Simulation summary

Compound  Space group  Theory  Result
rock-salt mercury polonide  -  PBEsol with the coupling to phonons, with spin-orbit coupling  Sommerfeld constant γ calculated with spin-orbit interaction 5.81 mJ/(mol K²)
ScTiB4  P6/mmm  r²SCAN  D_calc 4.07 g cm⁻³; decomposition energy ΔEd (compound minus competing phases) 2 meV/atom; crystal binding energy relative to isolated atoms 6.59 eV atom⁻¹; density of states at the Fermi level 0.24 per eV per atom
chromium selenide bromide  Pmmn  r²SCAN  conduction-band effective mass 0.68 m₀
SnI2Cl6  P-1  optB86b-vdW  volume per atom 30.7 Å³ per atom
ordered Ta0.5Nb0.5O2Br  Amm2  HSE06+D3  magnetic moment 0.00 μ_B/atom
CsP4N7  Pnma  the Bethe-Salpeter equation (on r²SCAN's bands, from G0W0's gap)  calculated excitation energy of the lowest bright exciton (using the G0W0 quasiparticle gap) 5.71 eV
Sr4PbSn  P21/m  r²SCAN+rVV10  volume per atom 38.0 Å³ per atom
MgZn(SeCN)4  R3  HSE06  calculated energy band gap 2.87 eV
RbAgBi2O4  C2/m  r²SCAN  calculated energy band gap 2.28 eV
Ti3Ni3Sb4  I-43d  r²SCAN  calculated direct band gap 0.56 eV
CsBrF  P4/mmm  r²SCAN  ΔEf -1.93 eV atom⁻¹
BeHfF6  R-3  r²SCAN  static dielectric constant 14.7